Sc5Sb4Te (Immm) / r2SCAN+rVV10 / net spin moment 0.0 μB/atom
monoclinic Ca₂NdO₆Ta (P2₁, #4), temperature: 300 / DFT (r2SCAN) / κL along the highest-κ direction at 300 K (r2SCAN, BTE) 2.16 W m-1 K-1 / r2SCAN-BTE orientationally averaged lattice thermal conductivity at 300 K in the isotopically pure limit 2.06 W m-1 K-1 / four-phonon scattering fraction for heat-carrying modes at 300 K from the Boltzmann transport equation with r2SCAN 22.3 % / κ-weighted median phonon MFP (r2SCAN, BTE, 300 K) 24.1 nm / lattice contribution to the thermal conductivity along a at 300 K (Boltzmann transport, r2SCAN functional) 2.00 W m-1 K-1 / r2SCAN lattice thermal conductivity κL in the b direction at 300 K from the phonon Boltzmann equation 2.16 W m-1 K-1
monoclinic Cu₂Te₃Zr (C2/m, #12) / rev-vdW-DF2 / ρ_calc 6.69 g/cm^3 / E_hull (compound itself excluded from the hull) -20 meV/atom / N(EF) 0.05 per eV per atom
SiTeS (P21/c) / phonons at Γ and the response to a field (r2SCAN+rVV10) / low-frequency dielectric constant used as input to AMSET 7.0 / effective polar optical phonon energy 45 meV